Relaxed structures from a DFT study of Al(CH3)2 adsorbed on Al-terminated Al3Ta(110) precovered with 17.9 Ta per nm²

They can include metastable forms and reference structures, such as a clean host or a free molecule. Learned potentials proposed many of the starting structures, and made any amorphous part.

A slab (Al67C2H6Ta43), relaxed in rev-vdW-DF2 with the first 48 atoms held:
118
Lattice="10.8783 0 0 -2.7196 12.8247 0 0 0 27.5" pbc="T T F"
Al 1.36 2.138 6
Al 4.079 2.138 6
Al 6.799 2.138 6
Al 9.518 2.138 6
Al -1.36 6.412 6
Al 1.36 6.412 6
Al 4.079 6.412 6
Al 6.799 6.412 6
Al -1.36 10.687 6
Al 1.36 10.687 6
Al 4.079 10.687 6
Al 6.799 10.687 6
Al 0 0 7.36
Ta 2.72 0 7.36
Al 5.439 0 7.36
Ta 8.159 0 7.36
Ta 0 4.275 7.36
Al 2.72 4.275 7.36
Ta 5.439 4.275 7.36
Al 8.159 4.275 7.36
Al 0 8.55 7.36
Ta 2.72 8.55 7.36
Al 5.439 8.55 7.36
Ta 8.159 8.55 7.36
Al 1.36 2.138 8.72
Al 4.079 2.138 8.72
Al 6.799 2.138 8.72
Al 9.518 2.138 8.72
Al -1.36 6.412 8.72
Al 1.36 6.412 8.72
Al 4.079 6.412 8.72
Al 6.799 6.412 8.72
Al -1.36 10.687 8.72
Al 1.36 10.687 8.72
Al 4.079 10.687 8.72
Al 6.799 10.687 8.72
Ta 0 0 10.079
Al 2.72 0 10.079
Ta 5.439 0 10.079
Al 8.159 0 10.079
Al 0 4.275 10.079
Ta 2.72 4.275 10.079
Al 5.439 4.275 10.079
Ta 8.159 4.275 10.079
Ta 0 8.55 10.079
Al 2.72 8.55 10.079
Ta 5.439 8.55 10.079
Al 8.159 8.55 10.079
Al 6.801 2.132 11.45
Al 1.355 6.411 11.445
Al 4.074 6.413 11.44
Al 6.796 6.412 11.444
Al -1.36 10.68 11.419
Al 1.36 10.689 11.431
Al 6.802 10.691 11.441
Al 1.36 2.147 11.535
Al 4.067 2.13 11.456
Al 9.534 2.147 11.477
Al -1.356 6.408 11.457
Al 4.083 10.697 11.452
Al 0.019 0.046 12.778
Al 5.439 0.013 12.799
Ta 8.18 0.009 12.812
Al 2.702 4.266 12.788
Ta 5.42 4.268 12.802
Al 8.161 4.274 12.759
Al -0.001 8.538 12.756
Ta 8.15 8.537 12.785
Ta 2.724 8.567 12.774
Al 5.437 8.553 12.783
Ta 0.001 12.781 12.769
Ta -0.001 4.306 12.858
Al -1.403 10.628 14.131
Al 1.413 10.661 14.149
Al 3.959 2.112 14.189
Al 6.778 2.118 14.196
Al 4.09 6.447 14.181
Al 6.769 6.427 14.203
Al 9.485 6.449 14.228
Al 1.343 6.461 14.199
Al 6.763 10.635 14.177
Al 4.089 10.712 14.225
Al 9.597 2.162 14.27
Al 1.336 2.139 15.184
Ta 8.044 4.268 15.44
Ta 5.466 0.034 15.549
Ta 2.696 4.43 15.492
Ta 5.423 8.549 15.51
Ta 0.023 8.625 15.462
Ta 8.116 12.652 15.456
Ta 2.766 8.55 15.649
Ta 0.008 12.567 15.568
Ta 8.134 0.021 15.697
Ta 5.381 4.211 15.655
Ta 8.123 8.536 15.692
Ta -0.081 4.484 15.802
Ta 3.736 2.123 16.924
Ta 6.853 2.213 17.026
Ta 4.134 6.439 17.045
Ta 9.963 1.959 17.071
Ta 6.834 6.285 17.061
Ta -1.256 6.709 17.147
Ta 1.373 6.661 17.122
Ta -1.351 10.515 17.137
Ta 1.384 10.61 17.075
Ta 4.068 10.718 17.06
Ta 6.835 10.746 17.053
Ta 1.464 0.687 17.735
Ta 1.374 3.429 17.794
Al 8.76 4.219 17.969
C 8.366 2.402 19.037
H 7.37 1.864 19.126
C 8.234 5.939 19.145
H 9.136 1.599 19.195
H 7.179 6.356 19.236
H 8.921 6.798 19.367
H 8.41 2.96 19.992
H 8.299 5.338 20.071

A slab (Al67C2H6Ta43), relaxed in rev-vdW-DF2 with the first 48 atoms held:
118
Lattice="10.8783 0 0 -2.7196 12.8247 0 0 0 27.5" pbc="T T F"
Al 1.36 2.138 6
Al 4.079 2.138 6
Al 6.799 2.138 6
Al 9.518 2.138 6
Al -1.36 6.412 6
Al 1.36 6.412 6
Al 4.079 6.412 6
Al 6.799 6.412 6
Al -1.36 10.687 6
Al 1.36 10.687 6
Al 4.079 10.687 6
Al 6.799 10.687 6
Al 0 0 7.36
Ta 2.72 0 7.36
Al 5.439 0 7.36
Ta 8.159 0 7.36
Ta 0 4.275 7.36
Al 2.72 4.275 7.36
Ta 5.439 4.275 7.36
Al 8.159 4.275 7.36
Al 0 8.55 7.36
Ta 2.72 8.55 7.36
Al 5.439 8.55 7.36
Ta 8.159 8.55 7.36
Al 1.36 2.138 8.72
Al 4.079 2.138 8.72
Al 6.799 2.138 8.72
Al 9.518 2.138 8.72
Al -1.36 6.412 8.72
Al 1.36 6.412 8.72
Al 4.079 6.412 8.72
Al 6.799 6.412 8.72
Al -1.36 10.687 8.72
Al 1.36 10.687 8.72
Al 4.079 10.687 8.72
Al 6.799 10.687 8.72
Ta 0 0 10.079
Al 2.72 0 10.079
Ta 5.439 0 10.079
Al 8.159 0 10.079
Al 0 4.275 10.079
Ta 2.72 4.275 10.079
Al 5.439 4.275 10.079
Ta 8.159 4.275 10.079
Ta 0 8.55 10.079
Al 2.72 8.55 10.079
Ta 5.439 8.55 10.079
Al 8.159 8.55 10.079
Al 1.358 6.413 11.44
Al 4.076 6.412 11.441
Al 6.796 6.411 11.447
Al -1.36 10.678 11.421
Al 1.359 10.69 11.434
Al 6.801 10.69 11.44
Al 1.358 2.145 11.534
Al 4.067 2.129 11.457
Al 6.8 2.134 11.456
Al 9.532 2.147 11.464
Al -1.357 6.41 11.454
Al 4.083 10.698 11.454
Al 0.015 0.033 12.761
Al 5.439 0.012 12.805
Ta 8.178 0.009 12.817
Ta 0.005 4.312 12.831
Al 2.707 4.258 12.787
Ta 5.424 4.267 12.81
Al 8.164 4.271 12.771
Al 0 8.54 12.76
Ta 8.15 8.537 12.784
Ta 2.724 8.566 12.774
Al 5.437 8.55 12.783
Ta -0.005 12.784 12.777
Al -1.397 10.624 14.136
Al 3.976 2.112 14.192
Al 6.782 2.116 14.222
Al 9.603 2.159 14.215
Al 4.1 6.443 14.184
Al 6.776 6.423 14.209
Al 9.484 6.447 14.219
Al 1.352 6.46 14.188
Al 6.758 10.639 14.176
Al 1.412 10.653 14.157
Al 4.084 10.71 14.227
Al 1.362 2.123 15.154
Ta 8.121 12.659 15.431
Ta 5.462 0.028 15.549
Ta 8.061 4.256 15.47
Ta 2.709 4.427 15.49
Ta 0.016 8.603 15.476
Ta 5.427 8.557 15.508
Ta 0.018 12.561 15.581
Ta 8.117 0.028 15.728
Ta 5.401 4.201 15.675
Ta -0.055 4.466 15.727
Ta 2.762 8.534 15.652
Ta 8.124 8.548 15.688
Ta 9.967 1.941 16.942
Ta 3.719 2.132 16.928
Ta 4.136 6.453 17.045
Ta 6.875 2.25 17.097
Ta 6.838 6.322 17.053
Ta -1.283 6.625 17.131
Ta 1.365 6.637 17.114
Ta -1.345 10.53 17.131
Ta 1.397 10.601 17.081
Ta 4.064 10.71 17.068
Ta 6.843 10.765 17.055
Ta 1.466 0.676 17.738
Ta 1.318 3.409 17.775
Al 8.682 4.142 18.087
C 8.232 6.065 19.116
H 7.174 6.477 19.218
H 7.052 1.925 19.275
C 7.486 2.956 19.393
H 8.908 6.923 19.352
H 6.687 3.585 19.819
H 8.299 5.442 20.027
H 8.238 2.76 20.176

A slab (Al67C2H6Ta43), relaxed in rev-vdW-DF2 with the first 48 atoms held:
118
Lattice="10.8783 0 0 -2.7196 12.8247 0 0 0 27.5" pbc="T T F"
Al 1.36 2.138 6
Al 4.079 2.138 6
Al 6.799 2.138 6
Al 9.518 2.138 6
Al -1.36 6.412 6
Al 1.36 6.412 6
Al 4.079 6.412 6
Al 6.799 6.412 6
Al -1.36 10.687 6
Al 1.36 10.687 6
Al 4.079 10.687 6
Al 6.799 10.687 6
Al 0 0 7.36
Ta 2.72 0 7.36
Al 5.439 0 7.36
Ta 8.159 0 7.36
Ta 0 4.275 7.36
Al 2.72 4.275 7.36
Ta 5.439 4.275 7.36
Al 8.159 4.275 7.36
Al 0 8.55 7.36
Ta 2.72 8.55 7.36
Al 5.439 8.55 7.36
Ta 8.159 8.55 7.36
Al 1.36 2.138 8.72
Al 4.079 2.138 8.72
Al 6.799 2.138 8.72
Al 9.518 2.138 8.72
Al -1.36 6.412 8.72
Al 1.36 6.412 8.72
Al 4.079 6.412 8.72
Al 6.799 6.412 8.72
Al -1.36 10.687 8.72
Al 1.36 10.687 8.72
Al 4.079 10.687 8.72
Al 6.799 10.687 8.72
Ta 0 0 10.079
Al 2.72 0 10.079
Ta 5.439 0 10.079
Al 8.159 0 10.079
Al 0 4.275 10.079
Ta 2.72 4.275 10.079
Al 5.439 4.275 10.079
Ta 8.159 4.275 10.079
Ta 0 8.55 10.079
Al 2.72 8.55 10.079
Ta 5.439 8.55 10.079
Al 8.159 8.55 10.079
Al 4.069 2.129 11.443
Al 6.8 2.138 11.45
Al -1.357 6.41 11.444
Al 1.36 6.43 11.44
Al 6.794 6.401 11.448
Al -1.358 10.677 11.429
Al 6.8 10.693 11.434
Al 1.362 2.135 11.525
Al 9.53 2.145 11.457
Al 4.074 6.418 11.458
Al 1.364 10.681 11.458
Al 4.08 10.693 11.471
Al 2.701 4.277 12.738
Al 0.013 0.024 12.781
Al 5.433 0.001 12.793
Ta 8.172 0.011 12.815
Ta 0.008 4.308 12.772
Ta 5.415 4.266 12.816
Al 8.164 4.266 12.801
Al 0.009 8.549 12.787
Ta 8.154 8.531 12.767
Ta 2.733 8.57 12.831
Al 5.436 8.55 12.77
Ta -0.004 12.783 12.764
Al 3.953 2.116 14.158
Al 9.587 2.146 14.192
Al 6.79 2.155 14.193
Al 6.796 6.382 14.211
Al 1.401 6.499 14.199
Al 4.105 6.468 14.245
Al 9.491 6.454 14.184
Al -1.362 10.617 14.163
Al 1.42 10.637 14.23
Al 6.773 10.661 14.164
Al 4.086 10.694 14.289
Al 1.306 2.126 15.131
Ta 2.72 4.362 15.395
Ta 5.439 0.111 15.51
Ta 8.096 4.234 15.54
Ta 5.516 8.545 15.472
Ta 0.046 8.551 15.519
Ta 8.112 12.657 15.483
Ta -0.041 4.473 15.567
Ta 8.197 8.558 15.629
Ta -0.019 12.643 15.568
Ta 8.126 0.074 15.712
Ta 5.415 4.198 15.7
Ta 2.812 8.559 15.919
Ta 9.857 2.129 16.942
Ta 3.66 2.181 16.922
Ta 6.786 2.158 17.04
Ta 6.75 6.458 17.046
Ta 3.889 6.15 17.148
Ta 9.403 6.377 17.069
Ta 1.28 6.483 17.134
Ta -1.438 10.574 17.138
Ta 6.754 10.627 17.059
Ta 1.3 10.739 17.083
Ta 3.931 10.935 17.126
Ta 1.336 0.776 17.715
Ta 1.331 3.524 17.703
Al 4.906 8.537 18.012
C 5.348 6.766 19.128
C 5.305 10.311 19.148
H 6.377 6.278 19.187
H 6.335 10.789 19.226
H 4.612 5.935 19.317
H 4.574 11.143 19.334
H 5.33 7.314 20.089
H 5.266 9.749 20.1

A slab (Al67C2H6Ta43), relaxed in rev-vdW-DF2 with the first 48 atoms held:
118
Lattice="10.8783 0 0 -2.7196 12.8247 0 0 0 27.5" pbc="T T F"
Al 1.36 2.138 6
Al 4.079 2.138 6
Al 6.799 2.138 6
Al 9.518 2.138 6
Al -1.36 6.412 6
Al 1.36 6.412 6
Al 4.079 6.412 6
Al 6.799 6.412 6
Al -1.36 10.687 6
Al 1.36 10.687 6
Al 4.079 10.687 6
Al 6.799 10.687 6
Al 0 0 7.36
Ta 2.72 0 7.36
Al 5.439 0 7.36
Ta 8.159 0 7.36
Ta 0 4.275 7.36
Al 2.72 4.275 7.36
Ta 5.439 4.275 7.36
Al 8.159 4.275 7.36
Al 0 8.55 7.36
Ta 2.72 8.55 7.36
Al 5.439 8.55 7.36
Ta 8.159 8.55 7.36
Al 1.36 2.138 8.72
Al 4.079 2.138 8.72
Al 6.799 2.138 8.72
Al 9.518 2.138 8.72
Al -1.36 6.412 8.72
Al 1.36 6.412 8.72
Al 4.079 6.412 8.72
Al 6.799 6.412 8.72
Al -1.36 10.687 8.72
Al 1.36 10.687 8.72
Al 4.079 10.687 8.72
Al 6.799 10.687 8.72
Ta 0 0 10.079
Al 2.72 0 10.079
Ta 5.439 0 10.079
Al 8.159 0 10.079
Al 0 4.275 10.079
Ta 2.72 4.275 10.079
Al 5.439 4.275 10.079
Ta 8.159 4.275 10.079
Ta 0 8.55 10.079
Al 2.72 8.55 10.079
Ta 5.439 8.55 10.079
Al 8.159 8.55 10.079
Al 6.797 2.142 11.449
Al -1.359 6.41 11.431
Al 1.36 6.419 11.419
Al 4.076 6.408 11.441
Al -1.355 10.689 11.444
Al 4.083 10.687 11.444
Al 6.804 10.687 11.44
Al 1.359 2.128 11.535
Al 4.064 2.127 11.477
Al 9.532 2.145 11.456
Al 6.796 6.402 11.452
Al 1.357 10.692 11.457
Al 0.018 0.009 12.789
Al 5.437 0 12.759
Ta 8.178 0.006 12.802
Al 2.701 4.226 12.778
Ta -0.001 4.318 12.769
Ta 5.419 4.266 12.812
Al 8.159 4.262 12.799
Al 5.441 8.545 12.782
Ta 8.154 8.533 12.773
Al 0.001 8.561 12.756
Ta 2.728 8.562 12.785
Ta 0.001 12.794 12.858
Al 9.464 6.439 14.148
Al 1.404 6.471 14.131
Al 6.82 2.157 14.195
Al 9.637 2.162 14.189
Al 6.789 6.387 14.224
Al 4.115 6.463 14.177
Al -1.341 10.639 14.197
Al 1.395 10.65 14.228
Al 4.108 10.672 14.202
Al 6.788 10.653 14.179
Al 4.001 2.113 14.27
Al 1.382 2.134 15.184
Ta 5.554 0.008 15.44
Ta 8.133 4.242 15.547
Ta 2.762 4.445 15.456
Ta -0.022 8.473 15.462
Ta 5.455 8.55 15.508
Ta 8.184 12.666 15.494
Ta -0.008 4.534 15.568
Ta 8.112 8.553 15.646
Ta 8.217 0.063 15.655
Ta 5.465 4.251 15.697
Ta 2.756 8.561 15.692
Ta 0.082 12.615 15.804
Ta 9.861 2.154 16.925
Ta 6.75 2.062 17.025
Ta 6.738 10.651 17.045
Ta 3.634 2.314 17.072
Ta 4.044 6.35 17.052
Ta 6.81 6.386 17.058
Ta 9.492 6.49 17.073
Ta 1.349 6.585 17.138
Ta -1.371 10.436 17.119
Ta 1.258 10.389 17.148
Ta 4.044 10.815 17.06
Ta 1.254 3.589 17.735
Ta 1.342 0.847 17.794
Al 4.84 0.055 17.969
C 5.231 1.87 19.036
H 6.229 2.404 19.126
C 2.651 11.155 19.141
H 4.463 2.675 19.19
H 3.707 10.74 19.232
H 1.967 10.294 19.365
H 5.185 1.316 19.993
H 2.588 11.755 20.068

A slab (Al67C2H6Ta43), relaxed in rev-vdW-DF2 with the first 48 atoms held:
118
Lattice="10.8783 0 0 -2.7196 12.8247 0 0 0 27.5" pbc="T T F"
Al 1.36 2.138 6
Al 4.079 2.138 6
Al 6.799 2.138 6
Al 9.518 2.138 6
Al -1.36 6.412 6
Al 1.36 6.412 6
Al 4.079 6.412 6
Al 6.799 6.412 6
Al -1.36 10.687 6
Al 1.36 10.687 6
Al 4.079 10.687 6
Al 6.799 10.687 6
Al 0 0 7.36
Ta 2.72 0 7.36
Al 5.439 0 7.36
Ta 8.159 0 7.36
Ta 0 4.275 7.36
Al 2.72 4.275 7.36
Ta 5.439 4.275 7.36
Al 8.159 4.275 7.36
Al 0 8.55 7.36
Ta 2.72 8.55 7.36
Al 5.439 8.55 7.36
Ta 8.159 8.55 7.36
Al 1.36 2.138 8.72
Al 4.079 2.138 8.72
Al 6.799 2.138 8.72
Al 9.518 2.138 8.72
Al -1.36 6.412 8.72
Al 1.36 6.412 8.72
Al 4.079 6.412 8.72
Al 6.799 6.412 8.72
Al -1.36 10.687 8.72
Al 1.36 10.687 8.72
Al 4.079 10.687 8.72
Al 6.799 10.687 8.72
Ta 0 0 10.079
Al 2.72 0 10.079
Ta 5.439 0 10.079
Al 8.159 0 10.079
Al 0 4.275 10.079
Ta 2.72 4.275 10.079
Al 5.439 4.275 10.079
Ta 8.159 4.275 10.079
Ta 0 8.55 10.079
Al 2.72 8.55 10.079
Ta 5.439 8.55 10.079
Al 8.159 8.55 10.079
Al 1.358 6.413 11.44
Al 4.076 6.412 11.441
Al 6.796 6.411 11.447
Al -1.36 10.678 11.421
Al 1.359 10.69 11.434
Al 6.801 10.69 11.44
Al 1.358 2.145 11.534
Al 4.068 2.129 11.457
Al 6.8 2.134 11.456
Al 9.533 2.147 11.464
Al -1.357 6.41 11.453
Al 4.083 10.698 11.454
Al 0.015 0.033 12.761
Al 5.439 0.012 12.805
Ta 8.178 0.009 12.817
Ta 0.005 4.312 12.831
Al 2.708 4.258 12.787
Ta 5.424 4.267 12.81
Al 8.164 4.271 12.771
Al 0 8.54 12.76
Ta 8.151 8.537 12.784
Ta 2.724 8.566 12.774
Al 5.437 8.551 12.783
Ta -0.005 12.784 12.778
Al -1.397 10.624 14.136
Al 3.976 2.112 14.192
Al 6.783 2.116 14.222
Al 9.603 2.16 14.216
Al 4.101 6.443 14.184
Al 6.776 6.423 14.208
Al 9.485 6.448 14.219
Al 1.353 6.46 14.188
Al 6.759 10.639 14.176
Al 1.413 10.653 14.156
Al 4.084 10.71 14.227
Al 1.363 2.124 15.154
Ta 8.122 12.659 15.431
Ta 5.462 0.029 15.55
Ta 8.062 4.257 15.47
Ta 2.71 4.427 15.49
Ta 0.017 8.603 15.475
Ta 5.428 8.557 15.508
Ta 0.019 12.561 15.581
Ta 8.118 0.027 15.729
Ta 5.401 4.201 15.675
Ta -0.055 4.466 15.728
Ta 2.763 8.534 15.652
Ta 8.125 8.548 15.688
Ta 9.967 1.941 16.942
Ta 3.719 2.132 16.928
Ta 4.137 6.451 17.046
Ta 6.879 2.252 17.098
Ta 6.838 6.322 17.052
Ta -1.283 6.626 17.131
Ta 1.366 6.638 17.114
Ta -1.345 10.53 17.131
Ta 1.398 10.6 17.081
Ta 4.064 10.71 17.069
Ta 6.845 10.766 17.055
Ta 1.466 0.676 17.738
Ta 1.318 3.409 17.776
Al 8.686 4.141 18.087
C 8.234 6.065 19.115
H 7.173 6.47 19.217
H 7.062 1.923 19.276
C 7.48 2.96 19.39
H 8.903 6.929 19.35
H 6.671 3.584 19.806
H 8.306 5.443 20.025
H 8.228 2.78 20.18

A slab (Al66Ta43), relaxed in rev-vdW-DF2 with the first 48 atoms held:
109
Lattice="10.8783 0 0 -2.7196 12.8247 0 0 0 27.5" pbc="T T F"
Al 1.36 2.138 6
Al 4.079 2.138 6
Al 6.799 2.138 6
Al 9.518 2.138 6
Al -1.36 6.412 6
Al 1.36 6.412 6
Al 4.079 6.412 6
Al 6.799 6.412 6
Al -1.36 10.687 6
Al 1.36 10.687 6
Al 4.079 10.687 6
Al 6.799 10.687 6
Al 0 0 7.36
Ta 2.72 0 7.36
Al 5.439 0 7.36
Ta 8.159 0 7.36
Ta 0 4.275 7.36
Al 2.72 4.275 7.36
Ta 5.439 4.275 7.36
Al 8.159 4.275 7.36
Al 0 8.55 7.36
Ta 2.72 8.55 7.36
Al 5.439 8.55 7.36
Ta 8.159 8.55 7.36
Al 1.36 2.138 8.72
Al 4.079 2.138 8.72
Al 6.799 2.138 8.72
Al 9.518 2.138 8.72
Al -1.36 6.412 8.72
Al 1.36 6.412 8.72
Al 4.079 6.412 8.72
Al 6.799 6.412 8.72
Al -1.36 10.687 8.72
Al 1.36 10.687 8.72
Al 4.079 10.687 8.72
Al 6.799 10.687 8.72
Ta 0 0 10.079
Al 2.72 0 10.079
Ta 5.439 0 10.079
Al 8.159 0 10.079
Al 0 4.275 10.079
Ta 2.72 4.275 10.079
Al 5.439 4.275 10.079
Ta 8.159 4.275 10.079
Ta 0 8.55 10.079
Al 2.72 8.55 10.079
Ta 5.439 8.55 10.079
Al 8.159 8.55 10.079
Al -1.357 6.412 11.443
Al 1.361 6.422 11.429
Al 4.078 6.411 11.439
Al -1.359 10.678 11.43
Al 1.359 10.689 11.445
Al 6.802 10.688 11.439
Al 1.361 2.137 11.527
Al 4.069 2.128 11.456
Al 6.799 2.137 11.454
Al 9.531 2.146 11.458
Al 6.797 6.404 11.455
Al 4.084 10.696 11.456
Al 0.012 0.02 12.774
Al 5.434 0.009 12.801
Ta 8.177 0.011 12.814
Ta 0.013 4.314 12.784
Al 2.71 4.253 12.773
Ta 5.423 4.263 12.814
Al 8.167 4.264 12.798
Al 5.441 8.549 12.784
Ta 8.153 8.533 12.779
Al 0.002 8.552 12.77
Ta 2.729 8.567 12.78
Ta -0.009 12.786 12.786
Al 3.986 2.112 14.192
Al 6.805 2.135 14.204
Al 9.614 2.16 14.194
Al 6.79 6.394 14.233
Al 1.386 6.481 14.16
Al 4.117 6.454 14.173
Al 9.481 6.45 14.182
Al -1.382 10.62 14.165
Al 6.764 10.644 14.175
Al 1.403 10.65 14.185
Al 4.087 10.703 14.235
Al 1.361 2.136 15.158
Ta 5.487 0.041 15.526
Ta 8.121 4.237 15.523
Ta 2.764 4.426 15.46
Ta 0.003 8.547 15.498
Ta 5.443 8.546 15.503
Ta 8.117 12.672 15.463
Ta -0.003 4.497 15.598
Ta 0.014 12.605 15.605
Ta 8.147 0.064 15.716
Ta 5.453 4.184 15.72
Ta 2.758 8.535 15.683
Ta 8.129 8.556 15.68
Ta 9.894 2.122 16.937
Ta 3.695 2.16 16.939
Ta 6.839 2.173 17.038
Ta 4.08 6.381 17.04
Ta 6.813 10.709 17.043
Ta 6.826 6.343 17.052
Ta -1.361 6.496 17.068
Ta 1.367 6.562 17.133
Ta -1.362 10.534 17.135
Ta 1.372 10.607 17.064
Ta 4.05 10.755 17.053
Ta 1.363 0.769 17.715
Ta 1.353 3.509 17.715
